Simulation summary

Cr4Ir5Zn (P4/mmm)
functional: r²SCAN
electron occupation of the 3d subshell per chromium atom: 5.0
centroid of the occupied Cr 3d PDOS (EF = 0): -2.08 eV
electron occupation of the 5d subshell per iridium atom: 8.0
centroid of the occupied Ir 5d PDOS (EF = 0): -3.13 eV
electron occupation of the 3d subshell per zinc atom: 9.9
centroid of the occupied Zn 3d PDOS (EF = 0): -7.28 eV

Ba3MnNb2O9 (P-3m1)
functional: r²SCAN+U
electron occupation of the 5p subshell per barium atom: 5.9
occupied Ba 5p band center relative to the valence band maximum: -11.80 eV
electron occupation of the 3d subshell per manganese atom: 5.2
occupied Mn 3d band center relative to the valence band maximum: -2.33 eV
electron occupation of the 4d subshell per niobium atom: 2.6
occupied Nb 4d band center relative to the valence band maximum: -4.65 eV

SrTl2Po2 (R-3m)
functional: r²SCAN+rVV10
electron occupation of the 6s subshell per thallium atom: 1.7
occupied Tl 6s band center relative to the valence band maximum: -5.64 eV
electron occupation of the 6p subshell per thallium atom: 1.3
occupied Tl 6p band center relative to the valence band maximum: -3.61 eV
electron occupation of the 6p subshell per polonium atom: 4.8
occupied Po 6p band center relative to the valence band maximum: -1.96 eV

Rb2NaTl3Br6 (C2/m)
functional: r²SCAN+rVV10
electron occupation of the 4p subshell per rubidium atom: 6.0
occupied Rb 4p band center relative to the valence band maximum: -9.47 eV
electron occupation of the 6s subshell per thallium atom: 1.9
occupied Tl 6s band center relative to the valence band maximum: -3.36 eV
electron occupation of the 6p subshell per thallium atom: 0.8
electron occupation of the 4p subshell per bromine atom: 5.6

PbCu3TeO7 (Pnma)
functional: r²SCAN+U
electron occupation of the 6s subshell per lead atom: 1.9
occupied Pb 6s band center relative to the valence band maximum: -5.48 eV
electron occupation of the 6p subshell per lead atom: 0.9
occupied Pb 6p band center relative to the valence band maximum: -3.34 eV
electron occupation of the 3d subshell per copper atom: 9.2
occupied Cu 3d band center relative to the valence band maximum: -3.53 eV

Bi5Rh2O12 (C2/m)
functional: r²SCAN
electron occupation of the 6s subshell per bismuth atom: 1.8
centroid of the occupied Bi 6s PDOS (EF = 0): -8.97 eV
electron occupation of the 6p subshell per bismuth atom: 1.2
centroid of the occupied Bi 6p PDOS (EF = 0): -4.63 eV
electron occupation of the 4d subshell per rhodium atom: 7.0
centroid of the occupied Rh 4d PDOS (EF = 0): -3.24 eV

MgMnPt6 (P4/mmm)
functional: r²SCAN
electron occupation of the 3d subshell per manganese atom: 5.5
centroid of the occupied Mn 3d PDOS (EF = 0): -2.85 eV
electron occupation of the 5d subshell per platinum atom: 9.0
centroid of the occupied Pt 5d PDOS (EF = 0): -3.41 eV

Ti2CrSi2 (P4/mbm)
functional: r²SCAN
electron occupation of the 3d subshell per titanium atom: 3.0
centroid of the occupied Ti 3d PDOS (EF = 0): -2.09 eV
electron occupation of the 3d subshell per chromium atom: 5.2
centroid of the occupied Cr 3d PDOS (EF = 0): -1.90 eV
electron occupation of the 3p subshell per silicon atom: 3.0
centroid of the occupied Si 3p PDOS (EF = 0): -3.72 eV

NiTiTeO6 (P-31c)
functional: r²SCAN+U
electron occupation of the 5p subshell per tellurium atom: 1.2
occupied Te 5p band center relative to the valence band maximum: -5.53 eV
electron occupation of the 2p subshell per oxygen atom: 5.0
occupied O 2p band center relative to the valence band maximum: -2.61 eV

Ti5TaSn2 (P-4m2)
functional: r²SCAN
electron occupation of the 5p subshell per tin atom: 3.3
centroid of the occupied Sn 5p PDOS (EF = 0): -3.12 eV

Zr2CuGa2 (P4/mbm)
functional: r²SCAN
electron occupation of the 4d subshell per zirconium atom: 3.1
centroid of the occupied Zr 4d PDOS (EF = 0): -1.95 eV
electron occupation of the 3d subshell per copper atom: 9.6
centroid of the occupied Cu 3d PDOS (EF = 0): -3.31 eV
electron occupation of the 4s subshell per gallium atom: 1.1
centroid of the occupied Ga 4s PDOS (EF = 0): -6.93 eV

CaCrOTe2 (C2/m)
functional: r²SCAN
electron occupation of the 3d subshell per chromium atom: 4.7
centroid of the occupied Cr 3d PDOS (EF = 0): -2.03 eV
electron occupation of the 2p subshell per oxygen atom: 5.3
centroid of the occupied O 2p PDOS (EF = 0): -2.87 eV
electron occupation of the 5s subshell per tellurium atom: 1.8
centroid of the occupied Te 5s PDOS (EF = 0): -10.89 eV

CoFeO(PO4) (Pnma)
functional: r²SCAN+U
electron occupation of the 3d subshell per cobalt atom: 7.2
occupied Co 3d band center relative to the valence band maximum: -2.40 eV
electron occupation of the 3d subshell per iron atom: 5.6
occupied Fe 3d band center relative to the valence band maximum: -5.90 eV
electron occupation of the 3p subshell per phosphorus atom: 1.0
occupied P 3p band center relative to the valence band maximum: -6.11 eV

Y6CoTe2 (Amm2)
functional: r²SCAN+rVV10
electron occupation of the 5p subshell per tellurium atom: 4.4
centroid of the occupied Te 5p PDOS (EF = 0): -4.41 eV

SrCu2In3 (P6/mmm)
functional: r²SCAN
electron occupation of the 3d subshell per copper atom: 9.8
centroid of the occupied Cu 3d PDOS (EF = 0): -3.15 eV
electron occupation of the 5s subshell per indium atom: 1.2
centroid of the occupied In 5s PDOS (EF = 0): -5.92 eV
electron occupation of the 5p subshell per indium atom: 2.6
centroid of the occupied In 5p PDOS (EF = 0): -2.95 eV

CmWN3 (Ama2)
functional: r²SCAN
electron occupation of the 2p subshell per nitrogen atom: 4.0
occupied N 2p band center relative to the valence band maximum: -2.72 eV

WO(P2O7) (Pnma)
functional: r²SCAN
electron occupation of the 5d subshell per tungsten atom: 3.1
occupied W 5d band center relative to the valence band maximum: -4.95 eV
electron occupation of the 3p subshell per phosphorus atom: 1.1
occupied P 3p band center relative to the valence band maximum: -5.76 eV
electron occupation of the 2p subshell per oxygen atom: 4.9
occupied O 2p band center relative to the valence band maximum: -3.30 eV

Cs2SnGeBr6 (Fm-3m)
functional: r²SCAN+rVV10
electron occupation of the 5p subshell per cesium atom: 6.0
occupied Cs 5p band center relative to the valence band maximum: -9.28 eV
electron occupation of the 5s subshell per tin atom: 1.9
occupied Sn 5s band center relative to the valence band maximum: -6.51 eV
electron occupation of the 5p subshell per tin atom: 1.6
electron occupation of the 4s subshell per germanium atom: 1.9

C14H26MgO20S2 (P-1)
functional: r²SCAN+rVV10
electron occupation of the 3p subshell per sulfur atom: 1.5
occupied S 3p band center relative to the valence band maximum: -7.22 eV

La5Ag2Al (I4/mcm)
functional: r²SCAN
electron occupation of the 3p subshell per aluminum atom: 2.2
centroid of the occupied Al 3p PDOS (EF = 0): -1.21 eV

Tl2SrGeI6 (R3)
functional: r²SCAN+rVV10
electron occupation of the 6s subshell per thallium atom: 2.0
occupied Tl 6s band center relative to the valence band maximum: -3.98 eV
electron occupation of the 6p subshell per thallium atom: 0.9
electron occupation of the 4s subshell per germanium atom: 2.0
occupied Ge 4s band center relative to the valence band maximum: -6.33 eV
electron occupation of the 4p subshell per germanium atom: 1.8

petzite Ag3AuTe2
functional: r²SCAN
electron occupation of the 5p subshell per tellurium atom: 4.7
occupied Te 5p band center relative to the valence band maximum: -2.97 eV

CaCu3Ga2Ru2O12 (C2/m)
functional: r²SCAN+U
electron occupation of the 3d subshell per copper atom: 9.2
occupied Cu 3d band center relative to the valence band maximum: -3.71 eV
electron occupation of the 4s subshell per gallium atom: 0.5
occupied Ga 4s band center relative to the valence band maximum: -6.77 eV
electron occupation of the 4p subshell per gallium atom: 0.7
occupied Ga 4p band center relative to the valence band maximum: -4.80 eV

Mg2Pd5Zn5 (C2/m)
functional: r²SCAN
electron occupation of the 4d subshell per palladium atom: 9.6
centroid of the occupied Pd 4d PDOS (EF = 0): -3.19 eV
electron occupation of the 3d subshell per zinc atom: 10
centroid of the occupied Zn 3d PDOS (EF = 0): -7.42 eV

C3H7NO2S (P2_12_12_1)
functional: r²SCAN+rVV10
electron occupation of the 2p subshell per carbon atom: 2.5
occupied C 2p band center relative to the valence band maximum: -5.22 eV
electron occupation of the 1s subshell per hydrogen atom: 0.6
occupied H 1s band center relative to the valence band maximum: -5.93 eV
electron occupation of the 2p subshell per oxygen atom: 4.7
occupied O 2p band center relative to the valence band maximum: -2.59 eV

TiCo4Ga3 (I4/mmm)
functional: r²SCAN
electron occupation of the 4p subshell per gallium atom: 2.5
centroid of the occupied Ga 4p PDOS (EF = 0): -4.28 eV

C10H18CdO9 (C2/c)
functional: r²SCAN+rVV10
electron occupation of the 2p subshell per oxygen atom: 4.9
occupied O 2p band center relative to the valence band maximum: -3.53 eV

C14H15N3OS2 (P-1)
functional: r²SCAN+rVV10
electron occupation of the 2p subshell per nitrogen atom: 3.2
occupied N 2p band center relative to the valence band maximum: -4.69 eV
electron occupation of the 3p subshell per sulfur atom: 4.1
occupied S 3p band center relative to the valence band maximum: -1.99 eV

PdSc6Se3S2 (C2/m)
functional: r²SCAN
electron occupation of the 4d subshell per palladium atom: 9.2
centroid of the occupied Pd 4d PDOS (EF = 0): -3.84 eV
electron occupation of the 3d subshell per scandium atom: 1.9
centroid of the occupied Sc 3d PDOS (EF = 0): -3.06 eV
electron occupation of the 4p subshell per selenium atom: 4.8
centroid of the occupied Se 4p PDOS (EF = 0): -4.91 eV

C12H18Cu4I4N4 (P-1)
functional: r²SCAN+rVV10
electron occupation of the 2p subshell per nitrogen atom: 3.4
occupied N 2p band center relative to the valence band maximum: -6.23 eV
electron occupation of the 1s subshell per hydrogen atom: 0.7
occupied H 1s band center relative to the valence band maximum: -6.73 eV
electron occupation of the 3d subshell per copper atom: 9.8
occupied Cu 3d band center relative to the valence band maximum: -1.42 eV

TlPbBiCl6 (P-31c)
functional: r²SCAN+rVV10
electron occupation of the 6s subshell per bismuth atom: 2.0
occupied Bi 6s band center relative to the valence band maximum: -9.33 eV
electron occupation of the 6p subshell per bismuth atom: 1.8
electron occupation of the 3p subshell per chlorine atom: 5.5
occupied Cl 3p band center relative to the valence band maximum: -2.19 eV

YBiCr2O6 (R3)
functional: r²SCAN+U
electron occupation of the 4d subshell per yttrium atom: 1.1
occupied Y 4d band center relative to the valence band maximum: -3.83 eV
electron occupation of the 6s subshell per bismuth atom: 1.8
occupied Bi 6s band center relative to the valence band maximum: -8.63 eV
electron occupation of the 6p subshell per bismuth atom: 1.3
occupied Bi 6p band center relative to the valence band maximum: -4.45 eV